Computed values

Within r²SCAN+rVV10, Cs2S2 (Immm, No. 71) (remark: without LO-TO splitting) is found to have a highest optical phonon frequency at Γ of 486 cm-1.
Within r²SCAN+U, trirutile FeTa2O6 (remark: without LO-TO splitting) is found to have a highest optical phonon frequency at Γ of 890 cm-1.
Within DFT-r2SCAN, BiMg2ZrO6 (R3, No. 146) (remark: without LO-TO splitting) is found to have a highest optical phonon frequency at Γ of 637 cm-1.
SrMoF6 (R-3, No. 148) was studied in r²SCAN+U (remark: without LO-TO splitting), where its highest optical phonon frequency at Γ equals 614 cm-1.
BiGaHfO5 (C2/c, No. 15) was studied in DFT-r2SCAN (remark: has imaginary modes; without LO-TO splitting), where its highest optical phonon frequency at Γ equals 801 cm-1.
Na2BaMg(PO4)2 (P-3, No. 147) was studied in DFT-r2SCAN (remark: without LO-TO splitting), where its highest optical phonon frequency at Γ equals 1119 cm-1.
Pt2ZrIn (Fm-3m, No. 225) was studied in DFT-r2SCAN (remark: has imaginary modes; without LO-TO splitting), where its highest optical phonon frequency at Γ equals 164 cm-1.
Mg2ZnMnO4 (I-42m, No. 121) was studied in r²SCAN+U (remark: without LO-TO splitting), where its highest optical phonon frequency at Γ equals 536 cm-1.